Calculated properties

Compound & Functional & Remark & Adatom–Ga bond length (shortest) at the most stable site [angstrom] & Height above the topmost atom of the clean surface at the most stable adsorption site [angstrom] & abs(μ$_{spin}$) on the adatom (Hirshfeld, lowest site) [μB] \\
\hline
a single Mo adatom on Al(111) with Ga in a quarter of its top layer & r2SCAN+rVV10 & the adatom is metastable, as it's lower once it enters or rearranges the surface; functionals disagree on its spin; the added element's arrangement is assumed & 2.47 & 1.63 & 2.53 \\